Calculated properties

With TASK, we obtain for an As dangling bond (backed by one As, one Ga and one In) with added SH near the interface of Al2O3 on As-terminated In0.5Ga0.5As(001) (0.9 Å into the In0.5Ga0.5As from interface 1, the upper As-terminated (001) face of In0.5Ga0.5As against Al2O3) (remark: one site in one model; a metastable level in HSE06; a lower structure may be missing; the passivant also bonds to other atoms; the passivant doesn't stay bonded at the defect; the defect moves or rebonds away from this site; the same calculation in HSE06 missed its lab check) a (0/-1) charge transition level above the VBM of In0.5Ga0.5As of 0.62 eV.